DFT results

crystal; symmetry; functional; formation energy [eV/atom]
CoRu3Ga4; No. 229; r²SCAN; -0.30
LaYTi2O4N2; No. 7; r²SCAN; -2.98